Computed values

Task: estimate the HSE06 (relaxed in HSE06) result for O_i defect in amorphous In-Ga oxide, cation ratio In:Ga = 1:1 (where at net charge 0 the defect is a peroxide dumbbell, its two O ends bound to In at 2.26/2.31/2.41 Å and 2.16/2.30 Å respectively) (remark: a learned potential made the glass; not checked against measurements, and a related check on crystals missed; one site in one model; a lower form of another sort isn't counted).
Answer: acceptor level (0/-) below E_c 0.66 eV, double acceptor level (-/2-) below E_c 1.59 eV, acceptor ionization energy (0/-) 1.97 eV and double acceptor level (-/2-) above E_v 1.04 eV

Q: What does B3LYP-D4/C-PCM give for the third transition state in the aqueous cleavage of the Si-C bond of SiF3-C≡CH (a cluster model of a low-k film, as made or after a plasma) by OH⁻ (3 further explicit waters, etchant at 1 mol/L, associative path; at this point: 2 H transfers)?
A: The length of the Si–C bond to the leaving group is 3.763 Å and the imaginary frequency magnitude is 389 cm⁻¹.

Task: estimate the HISS result for a near-interface O vacancy in SiO₂/4H-SiC(1-100) (interface 1, depth 1.3 Å into a-SiO₂, 2 silicon neighbors) (remark: one site in one model; a metastable level in HSE06; its rebonding leaves an atom further out short of a bond; not converged with the cell's size; the same calculation in HSE06 missed its lab check).
Answer: (+2/+1) charge transition level above the VBM of 4H-SiC 0.94 eV

Q: What does PBEsol ΔSCF on r2SCAN+rVV10 geometries give for a surface Ga atom (bonded to 3 As, and to Cl of the adsorbate; 0.2 Å below the adsorbate-free surface's top heavy atom) beside reacted SiHCl3 (split into Cl2HSi (on As) and Cl (on Ga)) on pristine GaAs (110) facet (surface coverage 0.74 nm⁻²) (remark: its lab check passed, but had no case like this; other products may be lower)?
A: The Ga 2p3/2 relative binding energy (substrate line set to zero) is 0.15 eV.

Q: What does HSE06-D3(BJ)//r2SCAN+rVV10 give for the etch step (*N)2(*NH)Hf(NH2) + HF(g) → (*N)2(*NH)HfF + NH3(g) (HF replacing NH2; Hf in place of the reacting Si atom; the site also has a dative bond to *NH) on β-Si₃N₄(0001) with a mixed termination of 6.0 NH₂ nm⁻² and 6.0 NH nm⁻² (simulation box with 1.50 nm² in-plane area) (remark: the saddle covers only a later part of the step; the saddle may be that of another motion)?
A: The theoretical thin-slab energy gap at the reaction saddle point, taking surface states into account is 4.21 eV.

Task: estimate the PBEsol on r2SCAN geometries result for vacancy-mediated migration of tin in AuAl₂ in Fm-3m (Al-site substitutional–vacancy pair, vacancy also on the Al site) (remark: not checked against measurements).
Answer: binding energy of the solute–vacancy pair (positive values mean binding) 0.35 eV

Task: estimate the r2SCAN result for ZnSe:Cl (F-43m, N_Cl = 6.9×10²⁰ cm⁻³, 3.12% of Se sites) (without spin-orbit coupling, periodic arrangement of neutral dopant atoms, undoped bulk r2SCAN cell dimensions) (remark: not checked against measurements).
Answer: rigid-band Fermi level above the CBM of the pristine host at the same electron density 1.164 eV and Fermi-level DOS of the undoped crystal in the rigid-band approximation (RBA) at the same electron density n 1.9e+21 per eV per cm³

Q: What does RPBE give for a single Co adatom on Ru(0001) with Pb in a quarter of its top layer (remark: the same calculation in r2SCAN+rVV10 missed its lab check on metal adatoms; the adatom is metastable, as it's lower once it enters or rearranges the surface; the added element's arrangement is assumed)?
A: The E_b of the adatom relative to the free atom (negative = bound) is -3.250 eV.

Q: What does PBEsol on HSE06 geometries give for Al on Si's site next to Si on Hf's site in HfSiO4 in I41/amd (charge 0, spin 1/2, about C1 symmetry, nucleus: Si with 6 O at 1.78 to 1.93 Å and 1 Si at 2.62 Å, part of the defect, 1.78 Å from the atom with the most spin) (remark: a lower, rearranged state exists; the isotropic part lacks core polarization)?
A: The isotropic ²⁹Si hyperfine parameter A_iso is 17.9 MHz and the anisotropic ²⁹Si hyperfine constant b (A∥ = a + 2b) is -0.40 MHz.

Q: What does HSE06 give for O on N's site with added H near the interface of Si3N4 on the polar faces of GaN (6.0 Å inside GaN from interface 2, Si₃N₄/GaN on the (000-1) N face) (remark: one site in one model; a metastable level; this method missed its lab check)?
A: The ε(+1/0) − E_VBM, GaN is 1.27 eV.

Task: estimate the DD-r2SCAN result for the vacancy–hafnium complex (V_O–Hf_In) in c-In₂O₃ (In site in a shell of 6 O, mean radius 2.19 Å, charge states +3 and +2 with net moments of 0 μB and 1 μB respectively) (remark: the pair isn't bound at some charges).
Answer: triple donor level (3+/2+) above E_v 2.83 eV and triple donor level (3+/2+) below E_c 0.69 eV

Task: estimate the LAK on r2SCAN geometries result for Se-doped In₂O₃ (Ia-3, 4.17% of O sites substituted, 1.9×10²¹ cm⁻³) (without spin-orbit coupling, periodic arrangement of neutral dopant atoms, undoped bulk r2SCAN cell dimensions) (remark: not checked against measurements).
Answer: theoretical mean energy of the lowest impurity band in the gap above the valence band edge 0.32 eV, theoretical E_min(IB) − E_VBM for the lowest in-gap impurity band 0.13 eV, theoretical lowest gap impurity band, upper edge above the VBM 0.48 eV, filling fraction of the lowest-lying in-gap impurity band 100 %, Se character of the lowest in-gap impurity band 25 % and localization on the atoms neighbouring Se of the lowest in-gap impurity band 9 %

Q: What does LAK on r2SCAN geometries give for an O atom (bonded to 2 Ga and 1 Zn; 3.91 Å from the defect) at interstitial H (charge -1; as a hydroxyl; nearest metals Ga at 2.5 Å, Zn at 2.5 Å, Zn at 2.6 Å, Ga at 2.7 Å and In at 2.9 Å) in amorphous In-Ga-Zn-O (In:Ga:Zn = 1:3:2) (remark: such values missed their lab check; a learned potential made the glass; metals trap two of the electrons, and in HSE06 such forms are almost never as stable as charge +1; includes a lasting rearrangement of the glass)?
A: The ¹⁷O quadrupole coupling constant (C_Q) is 4.32 MHz.

Q: What does r2SCAN give for an O atom (bonded to 1 Ga and 2 Zn; 2.68 Å from the defect) at interstitial H (charge -1; as H on metal; nearest metals Zn at 1.7 Å, Ga at 1.8 Å, Zn at 3.1 Å, Zn at 3.2 Å and Ga at 3.2 Å) in amorphous Ga-Zn oxide (Ga:Zn = 1:1) (remark: such values missed their lab check; a learned potential made the glass; usually not the lowest form at this charge)?
A: The ¹⁷O quadrupole coupling constant (C_Q) is 4.38 MHz and the electric-field-gradient (EFG) asymmetry η is 0.65.

Task: estimate the r2SCAN result for a freestanding 1.22 nm (112) film of Pt₂Si in I4/mmm (6-atomic-layer-thick film) (remark: this method missed its lab check on elements' work functions).
Answer: WF 5.29 eV

Task: estimate the rev-vdW-DF2//r2SCAN+rVV10 result for the reaction Co* + 2 Cl* + 2 HBr(g) → CoBr2(g) + 2 HCl(g) at the added Co atom (originally bonded to 4 Cl) on CoCl₂(10-14) + 1 CoCl₂ unit (periodic surface cell, 1.49 nm² in area) (remark: r2SCAN+rVV10 missed its lab check on which materials etch; its electronic state is in doubt).
Answer: energy change of the overall reaction per etched atom 1.00 eV

Task: estimate the r2SCAN result for an O atom (bonded to 4 In; 3.28 Å from the defect) at interstitial H (charge -1; as a hydroxyl; nearest metals Zn at 2.4 Å, Zn at 2.7 Å, In at 2.7 Å, In at 2.9 Å and In at 2.9 Å) in amorphous In-Ga-Zn-O (In:Ga:Zn = 3:1:1) (remark: such values missed their lab check; a learned potential made the glass; metals trap two of the electrons, and in HSE06 such forms are almost never as stable as charge +1; includes a lasting rearrangement of the glass).
Answer: ¹⁷O quadrupole coupling constant (C_Q) -2.45 MHz and electric-field-gradient (EFG) asymmetry η 0.31

Task: estimate the HSE06 result for K on Ga's site in wurtzite GaN in P63mc (charge +1, spin 3/2, about Cs symmetry, nucleus: Ga with 4 N at 1.93 to 1.95 Å, 1.95 Å from the atom with the most spin) (remark: a state with opposed spins is lower; the ground state is unsure).
Answer: ⁶⁹Ga quadrupole coupling constant 20.6 MHz, EFG asymmetry (V_xx − V_yy)/V_zz 0.01, Voronoi spin population of the atom -0.008 electrons, PAW-sphere s spin population of the atom -0.005 electrons, p-orbital spin population in the atom's PAW sphere -0.013 electrons and d contribution to the site's PAW-sphere spin magnetisation 0.007 electrons

Q: What does PBE0-D3(BJ)/SMD//B3LYP-D4 give for Si–N bond cleavage in Si(CH₃)(OH)₂-NHSiH₃ (SiCN cluster model) by HF with HCl in aqueous solution (3 extra explicit H2O, [preassociated etchant] = 1 M, associative mechanism) (remark: this method missed its lab check; in ωB97M-V/SMD it lies below a neighboring minimum, so is no barrier from that side)?
A: The Gibbs free energy of TS2 (Si–N bond cleavage) relative to the separated reactants at 25 °C is -5.5 kJ/mol.

Task: estimate the RPBE on r2SCAN geometries result for a silver substitutional on scandium (Ag_Sc) in ScAl in Pm-3m (Δμ_i ≤ 0 and vacancy E_f ≥ 0 as the only bounds on the rich limits, no limits from other compounds) (remark: not checked against measurements).
Answer: defect formation energy of dissolved Ag, Sc-rich chemical potentials, bulk Ag reference 0.80 eV and defect formation energy of dissolved Ag, Al-rich chemical potentials, bulk Ag reference -0.07 eV

Task: estimate the LAK on r2SCAN geometries result for an O atom (bonded to 2 In and 1 Zn; to 4 In without the defect; 3.06 Å from the defect) at an O vacancy holding two H (charge 0; as two H on metals; the missing O was bonded to 4 In; nearest metals In at 1.7 Å, In at 2.4 Å, In at 2.4 Å, In at 2.8 Å and Zn at 3.7 Å) in a-InZnO (In:Zn = 2:1) (remark: such values missed their lab check; a learned potential made the glass; includes a lasting rearrangement of the glass).
Answer: ¹⁷O quadrupole coupling constant (C_Q) 3.14 MHz

Task: estimate the TASK result for C substituting for O near the a-HfO₂/a-InGaZnO₄ interface (at a depth of 6.1 Å in amorphous InGaZnO₄ from interface 1) (remark: one site in one model; the glass itself may hold the carrier; includes a wider rearrangement of the stack; an unsure charge correction; the same calculation in HSE06 missed its lab check).
Answer: thermodynamic transition level ε(+6/+4) relative to the valence band maximum of amorphous InGaZnO₄ 2.46 eV

Q: What does r2SCAN on HSE06 geometries give for the tantalum–silicon complex (Ta_Hf–Si_Hf) in polar orthorhombic HfO₂ in Pca2₁ (charge -2, spin 1/2, about C1 symmetry, nucleus: Hf with 7 O at 2.01 to 2.38 Å, 3.36 Å from the atom with the most spin) (remark: hardly checked against measurements for such a metal; the electron may be partly the host's own; the isotropic part lacks core polarization)?
A: The ¹⁷⁷Hf isotropic hyperfine parameter a_iso is 6.76 MHz and the ¹⁷⁷Hf anisotropic hyperfine parameter b (A∥ = a + 2b) is 0.21 MHz.

Q: What does HSE06 ΔSCF on r2SCAN geometries give for the zinc–tin complex (Zn_Ga–Sn_Ga) in β-Ga₂O₃ in C2/m (charge 0, on the Ga site with 6 O at 1.94 to 2.07 Å, atom: Sn with 6 O at 1.99 to 2.12 Å, part of the defect) (remark: such values missed their lab check, which had only other elements)?
A: The Sn 3d binding energy minus that of tin substituting for gallium in charge state +1 is -0.50 eV.